Computed values

According to r2SCAN+rVV10 with HSE06 band edges, Pnnm CuSe2(101) on F-43m AlSb(100) (remark: this method failed a lab check: a barrier's change between two metals on one substrate) has an electron injection barrier of 1.25 eV and a hole injection barrier of 0.307 eV.

According to r2SCAN+rVV10, hexagonal WSe2(0001)/orthorhombic InGaN2(010) [wurtzite (10-10)] has an interfacial work of separation of 0.642 J m-2, a minimum atom–atom distance between film and substrate of 2.97 angstrom and an interface dipole barrier of -0.539 eV.

At the r2SCAN+rVV10 with HSE06 band edges level, Cmcm SnSe(010) on I4mm Pb2ZrTiO6(110) [perovskite (100)] shows a band offset VBM(SnSe) − VBM(Pb2ZrTiO6) of 1.83 eV.

At the r2SCAN+rVV10 level, Ta-terminated ε-Fe2N-type Ta2N(0001) covered by Os(0001) shows an interfacial work of separation of 6.71 J m-2, a work of adhesion (capped at twice the metal surface energy) of 6.71 J m-2, a wetting angle θ of 32.7 degrees and an interface distance d_int of 2.20 angstrom.

According to r2SCAN+rVV10, rock-salt InTe(100)/tetragonal BAsO4(100) has a minimum atom–atom distance between film and substrate of 2.60 angstrom and an interface dipole barrier of -0.332 eV.

According to r2SCAN+rVV10, Pb(111) on Ti2N(111) (anti-rutile structure) has an interfacial work of separation of 1.57 J m-2, a work of adhesion (capped at twice the metal surface energy) of 0.931 J m-2, a wetting angle θ of 0 degrees and an interface distance d_int of 2.44 angstrom.

According to r2SCAN+rVV10 with HSE06 band edges, cubic TbNiSb(110) covered by monoclinic Ga2Se3(010) (remark: 4f levels left out) has a band offset VBM(Ga2Se3) − VBM(TbNiSb) of -1.06 eV and a band offset CBM(Ga2Se3) − CBM(TbNiSb) of 0.547 eV.

According to r2SCAN+rVV10 with HSE06 band edges, cubic SrTiO3(100) covered by cubic GaP(100), lattice match 2 has a band offset VBM(GaP) − VBM(SrTiO3) of 2.12 eV and a band offset CBM(GaP) − CBM(SrTiO3) of 0.994 eV.

Experimentally, the interface of Ga2O3 with ZrO2 has a valence band offset of 0.3 eV (ZrO2's edge is the higher, Ga2O3 is beta phase). Experimentally, the interface of ZrO2 with Ga2O3 (β) has a conduction band offset of 1.2 eV (in size, (-201) face, ZrO2 by ALD). At the r2SCAN+rVV10 with HSE06 band edges level, ferroelectric orthorhombic ZrO2(100) covered by rhombohedral Ga2O3(01-12) shows a band offset VBM(Ga2O3) − VBM(ZrO2) of 0.468 eV and a band offset CBM(Ga2O3) − CBM(ZrO2) of -0.398 eV.

At the r2SCAN+rVV10 with HSE06 band edges level, fcc Ag(100) on cubic ZnGa2O4(100) (remark: this method failed a lab check: a barrier's change between two metals on one substrate) shows an electron injection barrier of 0.305 eV and a hole injection barrier of 4.11 eV.

At the r2SCAN+rVV10 level, body-centered tetragonal In(001)/orthorhombic BaPd(010), lattice match 2 shows an interfacial work of separation of 1.27 J m-2, a minimum atom–atom distance between film and substrate of 2.72 angstrom and a work function of In minus that of BaPd of 1.91 eV.

At the r2SCAN+rVV10 level, tetragonal InBi(001)/cubic Co2MnSi(111) shows an interfacial work of separation of 1.54 J m-2, a minimum atom–atom distance between film and substrate of 2.66 angstrom and a work function of InBi minus that of Co2MnSi of 0.205 eV.

According to r2SCAN+rVV10 with HSE06 band edges, fcc Cu(110) on pyrochlore La2Zr2O7(110), lattice match 2 (remark: this method failed a lab check: a barrier's change between two metals on one substrate) has an electron injection barrier of 1.89 eV and a hole injection barrier of 3.65 eV.

At the r2SCAN+rVV10 level, tetragonal Ni3P(110)/rhombohedral GeSb2Te4(0001) (remark: this method failed a lab check: work of separation) shows an interfacial work of separation of 0.945 J m-2.

According to r2SCAN+rVV10 with HSE06 band edges, orthorhombic CaZrO3(010) covered by tetragonal Si3Ge(110) [diamond structure (100)], lattice match 2 has a band offset VBM(Si3Ge) − VBM(CaZrO3) of 3.56 eV and a band offset CBM(Si3Ge) − CBM(CaZrO3) of -1.25 eV.

At the r2SCAN+rVV10 with HSE06 band edges level, η′-Cu6Sn5(001) on cubic La2Hf2O7(110) (remark: this method failed a lab check: a barrier's change between two metals on one substrate) shows an electron injection barrier of 2.07 eV and a hole injection barrier of 3.83 eV.

According to r2SCAN+rVV10, Pm-3m HfIr3(100) on Fd-3m TiW(100) [bcc (100)] has an interfacial work of separation of 5.71 J m-2, a minimum atom–atom distance between film and substrate of 2.32 angstrom and a work function of HfIr3 minus that of TiW of 1.32 eV.

According to r2SCAN+rVV10 with HSE06 band edges, SiC(110) [F-43m] covered by tetragonal RbAlF4(001) has a band offset VBM(RbAlF4) − VBM(SiC) of -1.19 eV and a band offset CBM(RbAlF4) − CBM(SiC) of 6.25 eV.

According to r2SCAN+rVV10, fcc Pd(111)/orthorhombic AlInN2(010) [wurtzite (10-10)], lattice match 2 (remark: this method failed a lab check: work of separation) has an interfacial work of separation of 2.70 J m-2.

According to r2SCAN+rVV10 with HSE06 band edges, cubic C(110) covered by tetragonal MgF2(110), lattice match 3 has a band offset VBM(MgF2) − VBM(C) of -4.41 eV.

According to r2SCAN+rVV10 with HSE06 band edges, orthorhombic SrSn(010) on trigonal GaPO4(10-10), lattice match 2 (remark: this method failed a lab check: a barrier's change between two metals on one substrate) has an electron injection barrier of 1.32 eV and a hole injection barrier of 5.40 eV.

At the r2SCAN meta-GGA level, LiSr2Ni16 (space group R3m) shows a modulus of rigidity (G) of 73 GPa and an E of 185 GPa.

According to r2SCAN+rVV10 with HSE06 band edges, the 2D heterostructure GeS/MoTeS has a band offset CBM(GeS) − CBM(MoTeS) of 1.52 eV.

According to r2SCAN+rVV10, cubic LaPd3(100)/rhombohedral AlF3(11-20) has a minimum atom–atom distance between film and substrate of 2.37 angstrom and an interface dipole barrier of -2.90 eV.